Crystal & Symmetry & System & Method & Near-Fermi-level density of states (DOS, window half-width ≈ 0.4 eV) [states/eV per atom] \\
\hline
CsCl-type GaRu & - & - & LDA & 0.810 \\
intermetallic Ti$_8$Fe$_2$ZnCd & I4/mmm, #139 & under uniaxial strain of +1.5% in the [001] direction & TASK & 0.613 \\